Within LDA on r²SCAN+rVV10 geometries, an unsupported 8-cation-layer (011) slab cleaved from ferroelectric o-Hf₀.₅Zr₀.₅O₂ (Pca21) (P along c, Hf and Zr ordered on alternate planes, F⁻ adsorption on the positive side and F-for-O substitution on the negative side, 2 of each per 37 Å²) (remark: not checked against measurements; it may have no barrier to the lower form; only metastable) is found to have an E_vac at the face with positive polarisation charge referenced to E_vac at the face with negative polarisation charge of 0.20 eV.